DFT results

Calculations on C6H6In2F2O4 in P-1 (at 0.5 GPa) with DD-RSH-CAM yield a calculated smallest valence-to-conduction band gap at the same k-point of 5.878 eV. Calculations on rhombohedral Zn6CdTe7 in #160 with r²SCAN yield a hole effective mass m_h* harmonically averaged over directions of 0.344 m0. With LDA, we obtain for tetragonal NbTiBa2O6 in #123 a DOS near E_F (about ±0.2 eV) of 0.200 states/eV per atom. With GGA-PBEsol, we obtain for hexagonal MgBa5 in #189 a DOS near E_F (about ±0.2 eV) of 1.338 states/eV per atom, a shear modulus (VRH average) of 4.70 GPa, an E_VRH of 12.10 GPa, a relative energy vs. the C2/m polymorph of 40.14 meV atom⁻¹ and a Poisson's ratio (Voigt–Reuss–Hill average) of 0.286.